Computed values

When the ordered PdGe₀.₅Si₀.₅(100) surface [Pmn2₁, no. 31] (film 5.2 angstroms in thickness) is calculated with PBE, the work function is 4.41 eV.

We ran PBEsol on a (110)-oriented film of InMg (thickness ≈ 9 Å, indexed as {100} in the underlying cubic cell, Ag substituted for the outermost In) and found that its work function is 3.62 eV.

We ran PBE+D3(BJ) on an isolated sheet of ordered Hf₀.₆Zr₀.₄S₂ [C2/m, no. 12] (layer count 1) and found that its ionization energy is 6.37 eV.

When the (11-20) surface of AuCuSn2 [P-3m1] (8.6 Å film) is calculated with PBE, the mean distance to the nearest neighbour is 2.700 Å, the distance between the film's outermost nuclei is 6.507 Å and the shortest distance between two atoms is 2.667 Å.

When the (0001) surface of Au2Ag [P-3m1] (14.1 Å film) is calculated with PBEsol, the density of states within about 0.2 eV of the Fermi level is 0.278 states/eV per atom.

We ran r2SCAN on the AlCu₃(010) surface [P2₁/m, no. 11] (film 8.1 angstroms in thickness) (remark: doubtful: it includes the strain energy of another functional's geometry) and found that its surface energy is 1.68 J/m2.

We ran PBEsol on O_N (site 1 of 2) in Hf₄CN₃ [R3̄m, no. 166] (1 of 12 replaced) and found that its substitution energy is -1.12 eV.

Measurements on KCl (Fm-3m) find an ionisation energy of 8.72 eV (photoelectric threshold). We ran r2SCAN on the KCl(001) surface (film 12.5 angstroms in thickness) and found that its ionization energy is 6.55 eV.